Formula	Space group	Case	Theory	Remark	Result
wurtzite GaN	P63mc	B on Ga's site next to S on N's site, charge +1, Cs symmetry, local vibrational mode: the 3rd highest of 8	r²SCAN	may lie within the host's longitudinal optical band	harmonic wavenumber 754 cm-1; harmonic wavenumber (¹⁰B in place of ¹¹B at the defect's B) 764 cm-1
MoP	P6̄m2	iron impurity atoms dissolved, rich limits set by the pure elements or spontaneous vacancies, ignoring other compounds	optB86b-vdW on r2SCAN geometries	the same calculation in r2SCAN missed its lab check	equilibrium activation energy of diffusion by Mo vacancies, from its most stable site (Mo-rich) 5.95 eV; equilibrium activation energy of diffusion by Mo vacancies, from its most stable site (P-rich) 4.58 eV
fivefold site of GaF₃(011̄2)	-	reaction Ga* + 3 F* + 3 Hdmae(g) → Ga vacancy + Ga(dmae)3(g) + 3 HF(g) (dmae = 2-dimethylaminoethoxide) at a top Ga atom (originally bonded to 5 F), 2.01 nm² cell	RPBE//r2SCAN+rVV10	r2SCAN+rVV10 missed its lab check on which materials etch	overall reaction energy per atom removed 2.80 eV
orthorhombic YF₃	-	H substituting for F, on the 8d site with 3 Y + 8 F neighbours at a mean 2.55 Å	r²SCAN	-	unpaired electrons (charge +2) 0.0; unpaired electrons (charge 0) 0.0; unpaired electrons (charge -1) 1; unpaired electrons (charge -2) 0.0; unpaired electrons (charge -3) 1; unpaired electrons (charge -4) 0.0